Relaxed structures from a DFT study of Ga on Hf's site near the interface of amorphous HfO2 on amorphous In3GaZn2O8

They can include metastable forms and reference structures, such as a clean host or a free molecule. Learned potentials proposed many of the starting structures, and made any amorphous part.

A periodic cell (Ga11Hf39In30O160Zn20, charge +1), relaxed in r2SCAN:
260
Lattice="11 0 0 0 11 0 0 0 26.6804" pbc="T T T"
O 4.348 5.72 0.311
In 1.732 9.226 0.256
O 5.078 10.995 0.505
Ga 0.841 4.064 0.733
O 3.488 8.244 0.709
In 9.63 1.814 0.94
O 10.501 5.366 0.89
Zn 5.062 1.86 1.082
O 0.421 7.749 1.114
O 7.004 5.28 1.412
Zn 6.903 7.365 1.418
O 7.412 9.644 1.472
O 8.854 7.321 1.569
In 9.605 9.371 1.779
O 0.584 2.592 1.905
In 4.864 9.494 1.949
O 0.689 10.187 1.885
In 1.875 0.929 1.965
O 1.941 5.041 1.965
In 3.652 6.495 2.088
Zn 7.204 0.405 2.275
In 8.881 5.236 2.324
O 3.566 2.127 2.417
Ga 0.73 6.433 2.408
O 9.22 0.389 2.464
O 6.425 2.268 2.496
Zn 5.916 4.115 2.453
O 9.136 3.174 2.757
O 5.379 7.593 2.751
O 3.115 10.386 2.918
Zn 3.018 3.78 3.249
O 2.112 7.318 3.301
O 4.583 5.013 3.467
O 5.758 10.698 3.541
O 10.491 5.902 3.654
In 1.522 9.231 3.689
Zn 4.203 0.83 3.85
O 10.247 9.072 3.886
Zn 7.725 2.431 3.968
In 10.981 3.347 3.976
O 7.865 5.606 4.226
O 0.677 1.244 4.253
In 9.909 0.123 4.488
In 9.2 7.359 4.632
O 1.85 3.917 4.748
In 5.736 6.58 4.662
O 7.968 0.683 4.936
O 7.251 8.089 4.882
In 6.599 9.938 5.323
O 3.46 1.288 5.517
O 9.754 3.623 5.622
O 7.011 3.09 5.684
O 3.804 6.931 5.704
Ga 8.052 4.637 5.842
O 1.821 9.34 5.754
In 2.601 5.242 6.146
In 1.501 1.074 6.231
O 6.288 5.513 6.365
O 4.722 9.689 6.395
O 10.579 0.052 6.5
O 9.867 7.865 6.534
Ga 3.301 8.48 6.561
Zn 5.46 3.599 6.905
Zn 0.227 9.175 6.882
Ga 4.227 0.396 6.955
In 7.603 1.425 6.952
O 7.444 10.348 7.202
O 5.534 1.586 7.409
O 0.967 5.47 7.371
O 3.786 4.291 7.525
O 8.776 5.245 7.466
In 10.543 3.928 7.637
O 2.692 0.286 7.949
O 0.807 2.21 7.931
Ga 9.13 6.975 7.92
O 9.055 2.311 8.1
Zn 6.306 6.066 8.173
O 2.733 8.108 8.299
In 10.287 0.593 8.583
O 0.401 9.75 8.746
O 6.272 4.107 8.835
Zn 1.459 6.653 8.808
O 7.543 7.524 8.758
In 6.96 9.655 9.064
O 10.45 6.971 9.263
Zn 5.384 1.367 9.416
Zn 2.093 1.94 9.359
In 4.224 4.52 9.586
In 2.5 9.811 9.583
O 4.97 10.436 9.573
O 7.252 1.249 9.678
In 7.979 3.392 9.742
O 8.993 10.034 9.749
O 10.023 4.235 9.798
O 5.212 6.455 9.826
O 3.933 2.48 9.868
Ga 10.38 8.754 10.067
O 2.523 5.808 10.266
O 10.398 1.105 10.623
O 2.216 0.493 10.802
Ga 9.797 5.885 10.818
O 1.022 8.524 10.938
In 6.975 7.054 10.982
O 6.598 9.075 11.134
In 8.414 0.587 11.244
O 1.63 3.027 11.177
O 7.997 5.283 11.198
In 3.763 7.23 11.194
O 9.193 7.698 11.292
O 3.529 9.201 11.528
Ga 5.13 10.172 11.529
In 10.579 3.016 11.58
O 8.453 2.703 11.758
In 3.518 1.975 11.907
Zn 0.693 0.332 11.956
O 4.011 4.167 12.034
In 1.964 4.861 12.135
O 5.392 0.94 12.217
O 10.802 5.173 12.238
O 5.401 6.772 12.552
Zn 7.993 4.189 12.93
In 1.166 8.361 12.978
O 10.731 10.005 13.044
O 7.957 10.655 12.996
In 9.062 8.727 13.1
O 2.604 6.712 13.157
O 10.786 1.73 13.317
Ga 4.951 5.12 13.27
O 2.616 1.063 13.604
O 5.193 9.903 13.65
O 6.318 4.056 13.805
O 10.599 7.329 13.902
O 1.328 3.971 13.991
Zn 5.83 8.092 13.972
O 7.656 7.667 14.057
Hf 6.398 0.465 14.206
Zn 3.4 10.38 14.33
Zn 9.879 0.328 14.403
O 9.061 4.581 14.489
Hf 10.912 5.439 14.534
Hf 1.278 2.058 14.71
O 2.173 8.845 14.763
O 4.286 5.333 15.007
O 5.203 1.933 15.14
O 8.22 0.6 15.297
Hf 3.134 7.045 15.366
O 0.514 0.281 15.599
Zn 8.33 6.785 15.568
O 4.894 8.029 15.671
Hf 5.76 3.908 15.791
O 1.498 5.976 15.842
O 5.993 10.764 16.143
O 2.539 2.346 16.25
O 10.726 3.504 16.161
O 9.995 6.074 16.343
O 3.192 10.696 16.281
O 7.452 2.856 16.394
Ga 8.835 4.144 16.355
O 6.932 5.473 16.368
Hf 1.376 9.83 16.701
Hf 4.421 1.136 16.884
O 7.679 7.97 17.036
Hf 5.863 8.951 17.197
Hf 7.893 0.963 17.26
O 2.56 7.865 17.314
O 4.579 3.462 17.402
O 0.337 4.024 17.396
O 10.876 8.395 17.35
Hf 0.673 6.522 17.639
O 9.556 10.685 17.619
Hf 2.295 3.293 17.947
O 8.668 4.625 18.123
O 6.039 1.292 18.293
O 9.307 2.021 18.271
Hf 7.101 6.043 18.344
Hf 9.075 8.844 18.325
O 5.36 7.396 18.419
O 4.559 9.935 18.5
O 7.292 10.037 18.517
O 1.383 10.676 18.51
O 3.48 1.788 18.697
O 2.153 5.171 18.688
O 0.997 2.162 19.096
Hf 10.55 0.574 19.227
Hf 10.068 3.655 19.342
O 6.045 4.81 19.343
Hf 3.626 8.159 19.345
O 10.712 5.823 19.41
Hf 5.341 2.979 19.472
O 8.399 7.186 19.467
O 1.494 7.719 19.71
O 10.055 9.508 19.98
Hf 5.977 10.704 20.041
Hf 2.561 0.66 20.132
O 6.909 2.42 20.522
O 8.732 4.476 20.636
Hf 1.541 5.769 20.611
O 3.646 6.569 20.601
O 9.885 1.954 20.682
O 2.762 9.685 20.727
O 4.593 1.029 20.755
O 5.134 9.049 20.899
O 0.685 0.186 21.015
O 0.488 4.007 21.018
O 4.316 3.675 21.105
Hf 9.329 6.307 21.104
Hf 0.731 9.071 21.186
O 7.398 10.645 21.392
O 2.343 1.938 21.725
O 0.123 6.964 21.832
Hf 7.573 3.487 22.008
Hf 0.353 2.165 22.074
O 8.087 7.573 22.08
Hf 4.423 5.485 22.177
O 6.436 5.181 22.363
O 2.29 5.628 22.501
Hf 3.945 9.12 22.582
Hf 4.199 2.145 22.657
Hf 8.249 9.489 22.663
O 1.997 8.542 22.804
O 10.265 9.377 22.787
O 8.874 5.288 23.023
O 4.198 0.025 23.112
O 6.24 2.356 23.238
O 4.829 7.339 23.243
O 8.96 2.576 23.275
O 4.071 4.053 23.598
O 0.633 0.665 23.719
O 0.478 3.254 23.813
Hf 7.285 6.553 23.781
Hf 1.385 6.846 23.807
O 8.645 10.882 24.246
O 7.293 8.611 24.25
Hf 9.752 4.194 24.546
O 3.258 1.844 24.569
Hf 7.562 1.672 24.662
Hf 10.542 10.236 24.684
O 3.786 9.175 24.838
O 6.156 0.167 24.906
O 10.961 5.895 24.882
O 5.79 5.776 24.992
O 2.829 6.281 25.027
O 0.607 8.484 25.229
Hf 4.146 0.101 25.255
Hf 1.198 1.88 25.261
O 8.454 6.212 25.444
O 8.062 3.483 25.472
Hf 3.874 4.286 25.576
Hf 4.514 7.355 25.577
Hf 7.298 9.868 26.067
O 10.863 0.552 26.196
O 10.616 3.099 26.186
O 9.305 9.124 26.211
O 2.184 3.495 26.283
Zn 6.769 4.642 26.295
Hf 10.053 7.092 26.339
O 5.304 3.133 26.354
O 2.399 0.284 26.494
O 6.061 8.267 26.549
O 7.948 0.937 26.624

A periodic cell (Ga11Hf39In30O160Zn20, charge +1), relaxed in r2SCAN:
260
Lattice="11 0 0 0 11 0 0 0 26.6804" pbc="T T T"
In 1.715 9.239 0.244
O 4.323 5.726 0.302
O 5.049 0.009 0.504
Ga 0.829 4.072 0.735
O 3.466 8.251 0.704
In 9.609 1.824 0.943
O 10.495 5.378 0.89
Zn 5.053 1.876 1.075
O 0.406 7.763 1.109
O 6.984 5.295 1.426
Zn 6.895 7.384 1.421
O 7.4 9.639 1.469
O 8.846 7.327 1.578
In 9.601 9.375 1.778
O 0.576 2.602 1.908
In 4.852 9.5 1.943
O 0.686 10.194 1.885
In 1.867 0.937 1.975
O 1.933 5.045 1.966
In 3.649 6.5 2.087
Zn 7.196 0.411 2.251
In 8.872 5.24 2.32
O 3.561 2.138 2.412
Ga 0.724 6.442 2.399
O 9.212 0.39 2.463
O 6.412 2.272 2.504
Zn 5.918 4.118 2.475
O 9.127 3.177 2.756
O 5.369 7.603 2.753
O 3.116 10.397 2.922
Zn 3.014 3.789 3.246
O 2.107 7.322 3.296
O 4.579 5.021 3.474
O 5.768 10.703 3.534
O 10.492 5.899 3.648
In 1.527 9.235 3.687
Zn 4.221 0.844 3.835
O 10.254 9.077 3.886
Zn 7.724 2.423 3.971
In 10.988 3.358 3.967
O 0.692 1.244 4.241
O 7.872 5.604 4.229
In 9.922 0.129 4.483
In 9.21 7.361 4.629
In 5.75 6.583 4.662
O 1.86 3.909 4.758
O 7.986 0.687 4.947
O 7.264 8.094 4.87
In 6.619 9.946 5.314
O 3.489 1.297 5.51
O 9.777 3.627 5.619
O 7.035 3.088 5.696
O 3.821 6.925 5.699
Ga 8.073 4.635 5.845
O 1.844 9.333 5.753
In 2.632 5.231 6.148
In 1.532 1.079 6.214
O 6.311 5.515 6.367
O 4.744 9.685 6.382
O 10.613 0.05 6.491
O 9.887 7.861 6.53
Ga 3.325 8.475 6.556
Ga 4.258 0.394 6.941
Zn 5.49 3.594 6.914
Zn 0.249 9.168 6.875
In 7.634 1.424 6.972
O 7.465 10.342 7.2
O 5.562 1.579 7.411
O 1.004 5.467 7.378
O 3.817 4.286 7.534
O 8.806 5.234 7.472
In 10.581 3.924 7.63
O 2.727 0.278 7.938
O 0.856 2.212 7.922
Ga 9.171 6.963 7.921
O 9.103 2.315 8.097
Zn 6.338 6.06 8.175
O 2.782 8.091 8.302
In 10.336 0.592 8.568
O 0.447 9.742 8.74
O 6.314 4.107 8.846
Zn 1.503 6.637 8.823
O 7.585 7.505 8.764
In 7.006 9.623 9.057
Zn 2.156 1.919 9.333
O 10.497 6.967 9.255
Zn 5.43 1.343 9.417
In 4.263 4.509 9.595
In 2.547 9.798 9.571
O 5.021 10.412 9.572
O 7.301 1.278 9.667
O 9.038 10.03 9.733
In 8.029 3.406 9.755
O 10.084 4.238 9.803
O 5.249 6.444 9.83
O 3.981 2.469 9.864
Ga 10.433 8.75 10.063
O 2.556 5.782 10.295
O 10.456 1.109 10.595
O 2.268 0.486 10.773
Ga 9.862 5.889 10.821
O 1.084 8.486 10.924
In 7.018 7.028 10.992
O 6.652 9.05 11.129
In 8.472 0.592 11.214
O 1.699 3.016 11.223
O 8.072 5.279 11.223
In 3.786 7.225 11.176
O 9.252 7.698 11.284
O 3.571 9.191 11.537
Ga 5.186 10.143 11.53
In 10.645 3.011 11.567
O 8.529 2.699 11.767
Zn 0.754 0.338 11.935
In 3.59 1.945 11.898
O 4.062 4.147 12.056
O 5.468 0.916 12.184
In 2.018 4.834 12.195
O 10.855 5.185 12.26
O 5.413 6.788 12.54
Zn 8.17 4.177 12.983
In 1.214 8.396 12.975
O 10.766 10.006 12.988
O 8.014 10.654 12.957
In 9.085 8.747 13.071
Ga 5.035 5.12 13.247
O 2.593 6.683 13.214
O 10.894 1.708 13.279
O 2.719 1 13.574
O 5.261 9.882 13.645
O 6.46 4.136 13.752
O 10.627 7.377 13.915
O 7.702 7.631 14.018
Zn 5.871 8.069 13.988
O 1.307 3.971 14.096
Hf 6.462 0.454 14.178
Zn 9.928 0.352 14.382
Zn 3.479 10.345 14.355
Hf 10.967 5.52 14.546
O 9.275 4.426 14.588
Hf 1.378 2.011 14.689
O 2.235 8.823 14.766
O 4.363 5.334 14.985
O 5.339 1.966 15.061
O 8.259 0.572 15.27
Hf 3.165 7.003 15.358
O 0.604 0.194 15.499
Zn 8.359 6.88 15.601
Hf 5.896 3.916 15.738
O 4.891 8.039 15.665
O 1.502 5.984 15.922
O 2.804 2.441 16.108
O 6.021 10.805 16.144
O 3.237 10.746 16.295
O 7.59 2.874 16.356
O 7.032 5.5 16.36
O 9.993 6.089 16.381
Ga 8.866 4.274 16.457
O 0.227 2.45 16.56
Hf 1.441 9.846 16.696
Hf 4.449 1.272 16.828
O 7.636 8.028 17.017
O 10.807 3.771 17.084
Hf 7.85 0.977 17.234
Hf 5.812 9.009 17.199
O 2.562 7.894 17.327
O 10.86 8.461 17.341
O 4.883 3.423 17.365
O 9.499 10.713 17.61
Hf 0.699 6.651 17.704
Hf 1.881 3.163 17.751
O 8.56 4.648 18.23
O 5.988 1.288 18.316
Hf 9.024 8.87 18.31
O 9.116 1.987 18.434
Hf 7.026 6.073 18.375
O 5.323 7.417 18.401
O 4.52 9.937 18.522
O 7.246 10.037 18.544
O 1.322 10.763 18.476
O 3.317 1.941 18.616
O 1.987 5.008 18.594
O 0.791 2.209 19.155
Hf 10.438 0.568 19.268
Hf 5.253 3.04 19.436
Hf 9.941 3.628 19.41
O 5.977 4.887 19.442
O 10.665 5.805 19.377
Hf 3.613 8.168 19.36
O 8.351 7.207 19.459
O 1.452 7.679 19.652
O 10.008 9.505 19.976
Hf 5.925 10.746 20.031
Hf 2.499 0.701 20.079
O 6.795 2.436 20.536
O 3.584 6.519 20.54
Hf 1.493 5.702 20.576
O 4.492 1.053 20.689
O 8.669 4.488 20.702
O 2.696 9.698 20.691
O 9.786 1.934 20.778
O 5.074 9.055 20.895
O 0.64 0.186 21.004
O 4.246 3.689 21.111
O 0.39 4.017 21.059
Hf 9.286 6.325 21.108
Hf 0.692 9.07 21.176
O 7.326 10.658 21.408
O 2.282 1.95 21.701
O 0.095 6.967 21.79
Hf 7.487 3.472 22.021
Hf 0.303 2.16 22.096
O 8.045 7.591 22.075
Hf 4.383 5.493 22.153
O 6.395 5.185 22.392
O 2.246 5.63 22.475
Hf 4.138 2.165 22.636
Hf 3.897 9.145 22.576
Hf 8.204 9.509 22.667
O 1.953 8.549 22.786
O 10.226 9.389 22.775
O 4.172 0.048 23.094
O 8.854 5.332 23.051
O 4.761 7.356 23.226
O 6.174 2.357 23.267
O 8.884 2.601 23.313
O 4.027 4.073 23.589
O 0.601 0.668 23.722
O 0.427 3.254 23.826
Hf 7.267 6.559 23.788
Hf 1.356 6.844 23.79
O 7.264 8.617 24.254
O 8.608 10.896 24.254
O 3.213 1.857 24.552
Hf 9.706 4.205 24.559
Hf 7.511 1.694 24.691
Hf 10.507 10.241 24.682
O 3.749 9.199 24.833
O 6.126 0.163 24.909
O 10.934 5.905 24.877
O 5.761 5.8 24.991
O 2.796 6.292 25.018
Hf 4.12 0.124 25.246
O 0.583 8.493 25.22
Hf 1.165 1.887 25.268
O 8.035 3.493 25.521
O 8.425 6.219 25.468
Hf 3.85 4.294 25.567
Hf 4.48 7.372 25.568
Hf 7.274 9.87 26.066
O 10.83 0.553 26.196
O 10.593 3.108 26.199
O 9.282 9.127 26.208
O 5.285 3.13 26.327
O 2.163 3.502 26.277
Zn 6.735 4.674 26.306
Hf 10.038 7.1 26.337
O 2.374 0.303 26.491
O 7.912 0.939 26.645
O 6.03 8.277 26.551

A periodic cell (Ga11Hf39In30O160Zn20, net moment 1 μB), relaxed in r2SCAN:
260
Lattice="11 0 0 0 11 0 0 0 26.6804" pbc="T T T"
O 4.354 5.738 0.312
In 1.732 9.239 0.255
O 5.073 0.01 0.505
Ga 0.842 4.075 0.741
O 3.486 8.257 0.711
In 9.634 1.823 0.944
O 10.511 5.385 0.903
Zn 5.07 1.873 1.081
O 0.414 7.772 1.116
O 7.012 5.291 1.414
Zn 6.905 7.378 1.414
O 7.419 9.657 1.47
O 8.854 7.333 1.556
In 9.611 9.382 1.785
O 0.59 2.6 1.91
In 4.87 9.503 1.946
O 0.699 10.205 1.892
In 1.89 0.944 1.955
O 1.945 5.049 1.975
In 3.659 6.503 2.093
Zn 7.219 0.415 2.277
In 8.888 5.259 2.335
O 3.572 2.152 2.418
Zn 5.927 4.117 2.447
Ga 0.735 6.449 2.405
O 9.234 0.401 2.476
O 6.435 2.273 2.498
O 9.148 3.194 2.761
O 5.388 7.604 2.752
O 3.126 10.403 2.919
Zn 3.024 3.796 3.286
O 2.119 7.34 3.287
O 4.599 5.018 3.457
O 5.776 10.706 3.537
O 10.501 5.925 3.662
In 1.531 9.248 3.697
Zn 4.226 0.846 3.835
O 10.254 9.078 3.883
Zn 7.748 2.436 3.964
In 10.99 3.365 3.989
O 7.88 5.616 4.233
O 0.675 1.266 4.275
In 9.934 0.113 4.516
In 5.755 6.577 4.66
In 9.23 7.369 4.676
O 1.849 3.948 4.778
O 7.994 0.686 4.937
O 7.272 8.09 4.88
In 6.622 9.94 5.32
O 3.474 1.33 5.491
O 9.772 3.639 5.641
O 7.032 3.092 5.675
O 3.82 6.914 5.677
O 1.831 9.316 5.757
Ga 8.067 4.647 5.852
In 1.517 1.132 6.241
In 2.591 5.263 6.214
O 4.73 9.707 6.338
O 6.297 5.508 6.364
O 10.629 0.031 6.531
Ga 3.333 8.471 6.527
O 9.888 7.927 6.562
Ga 4.243 0.411 6.907
In 7.621 1.426 6.948
Zn 5.478 3.589 6.876
Zn 0.303 9.169 6.985
O 7.451 10.352 7.203
O 5.556 1.571 7.412
O 8.798 5.305 7.445
O 3.804 4.239 7.506
O 0.988 5.52 7.462
In 10.553 3.967 7.666
O 2.72 0.301 7.913
O 0.823 2.239 7.934
Ga 9.127 7.041 7.945
O 9.055 2.309 8.105
Zn 6.338 6.06 8.176
O 2.8 8.101 8.259
In 10.3 0.574 8.588
O 6.306 4.075 8.806
O 7.517 7.554 8.753
O 0.482 9.763 8.869
Zn 1.443 6.723 8.958
In 7.01 9.681 9.092
O 10.392 6.995 9.291
Zn 5.397 1.315 9.418
Zn 2.111 1.935 9.364
In 2.623 9.799 9.537
In 4.281 4.468 9.565
O 4.964 10.383 9.592
O 7.264 1.169 9.719
O 9.045 10.009 9.747
In 7.977 3.341 9.766
O 10.008 4.225 9.794
O 5.25 6.436 9.824
O 3.967 2.441 9.883
O 2.614 5.67 10.224
Ga 10.497 8.78 10.257
O 10.409 1.16 10.574
O 1.275 8.027 10.725
O 2.291 0.456 10.77
Ga 9.771 5.875 10.799
In 6.989 7.071 10.994
In 3.753 7.187 11.137
O 1.623 2.966 11.165
O 7.965 5.249 11.17
O 6.661 9.123 11.187
In 8.488 0.523 11.269
O 9.161 7.64 11.332
In 10.569 3.023 11.572
O 3.542 9.161 11.561
Ga 5.14 10.141 11.568
O 8.451 2.672 11.784
Zn 0.752 0.39 11.903
In 3.539 1.95 11.932
O 4.03 4.106 12.053
In 1.986 4.808 12.089
O 5.426 0.916 12.245
O 10.802 5.159 12.215
O 10.794 9.698 12.184
O 5.416 6.763 12.546
In 1.284 8.268 12.807
Zn 7.956 4.192 12.913
O 2.656 6.623 13.132
In 9.151 8.686 13.132
O 8.172 10.679 13.121
O 10.765 1.595 13.236
Ga 4.934 5.114 13.272
O 2.565 1.046 13.586
O 5.187 9.884 13.655
O 6.297 4.041 13.816
O 1.313 3.915 13.917
O 10.704 7.348 13.884
Zn 5.835 8.071 13.983
O 7.682 7.745 14.12
Hf 6.337 0.472 14.243
Zn 3.354 10.371 14.307
Zn 9.703 0.483 14.437
O 8.956 4.753 14.464
Hf 10.911 5.408 14.492
Hf 1.174 2.052 14.731
O 2.163 8.807 14.663
O 4.263 5.323 15.001
O 5.168 1.921 15.145
Hf 3.111 7.028 15.339
O 0.392 0.121 15.447
O 8.086 0.674 15.369
Zn 8.269 6.671 15.553
O 4.866 8.009 15.67
O 10.571 3.21 15.759
Hf 5.753 3.929 15.809
O 1.5 5.906 15.818
O 5.88 10.739 16.142
O 2.45 2.321 16.257
O 10.007 6.007 16.305
O 3.094 10.699 16.257
O 7.445 2.918 16.432
Ga 8.971 4.062 16.351
O 6.792 5.547 16.396
Hf 1.316 9.773 16.677
Hf 4.334 1.138 16.877
O 7.659 7.961 17.041
Hf 5.84 8.936 17.192
Hf 7.835 1.01 17.322
O 2.485 7.875 17.263
O 10.814 8.34 17.347
O 4.537 3.448 17.376
O 0.315 4.14 17.625
Hf 0.646 6.443 17.617
O 9.506 10.7 17.631
Hf 2.18 3.333 17.939
O 8.65 4.656 18.087
O 5.974 1.304 18.289
O 9.271 2.042 18.293
Hf 7.082 6.036 18.345
Hf 9.048 8.838 18.317
O 5.315 7.414 18.433
O 4.51 9.949 18.492
O 7.247 10.053 18.515
O 1.316 10.662 18.475
O 3.417 1.82 18.69
O 2.235 5.231 18.725
O 0.963 2.132 19.123
Hf 10.506 0.575 19.237
Hf 10.067 3.688 19.328
O 5.995 4.816 19.335
Hf 3.605 8.183 19.352
Hf 5.271 2.996 19.451
O 10.697 5.891 19.456
O 8.364 7.206 19.477
O 1.498 7.75 19.737
O 10.026 9.507 19.988
Hf 5.938 10.721 20.031
Hf 2.517 0.682 20.114
O 6.861 2.432 20.497
O 8.7 4.518 20.62
Hf 1.54 5.801 20.616
O 4.553 1.052 20.743
O 9.847 1.975 20.698
O 3.644 6.626 20.654
O 2.738 9.718 20.736
O 5.106 9.066 20.89
O 0.649 0.197 21.016
O 0.48 4.025 21.005
O 4.287 3.696 21.115
Hf 9.319 6.337 21.098
Hf 0.713 9.085 21.188
O 7.358 10.66 21.392
O 2.319 1.945 21.725
O 0.114 6.986 21.863
Hf 7.559 3.488 21.971
Hf 0.329 2.186 22.062
O 8.066 7.598 22.083
Hf 4.417 5.498 22.186
O 6.431 5.188 22.361
O 2.279 5.635 22.513
Hf 4.179 2.157 22.646
Hf 3.928 9.132 22.577
Hf 8.229 9.512 22.66
O 1.984 8.563 22.815
O 10.243 9.396 22.794
O 8.873 5.314 23.025
O 4.197 0.035 23.109
O 6.226 2.367 23.227
O 8.937 2.598 23.27
O 4.831 7.362 23.256
O 4.063 4.062 23.608
O 0.615 0.682 23.718
O 0.457 3.269 23.809
Hf 7.281 6.567 23.775
Hf 1.371 6.861 23.804
O 8.631 10.905 24.248
O 7.29 8.63 24.257
Hf 9.736 4.215 24.541
O 3.238 1.849 24.56
Hf 7.547 1.698 24.656
Hf 10.529 10.251 24.682
O 3.772 9.193 24.843
O 6.147 0.186 24.909
O 10.957 5.907 24.892
O 5.786 5.791 24.991
O 2.825 6.3 25.031
O 0.598 8.5 25.232
Hf 4.139 0.117 25.25
Hf 1.185 1.899 25.254
O 8.448 6.228 25.445
O 8.054 3.5 25.475
Hf 3.868 4.307 25.58
Hf 4.511 7.374 25.573
Hf 7.296 9.889 26.066
O 10.859 0.568 26.197
O 10.609 3.119 26.191
O 9.301 9.143 26.211
O 2.18 3.509 26.281
Zn 6.766 4.665 26.295
Hf 10.047 7.109 26.341
O 5.299 3.147 26.353
O 2.396 0.3 26.496
O 7.945 0.956 26.626
O 6.055 8.288 26.553
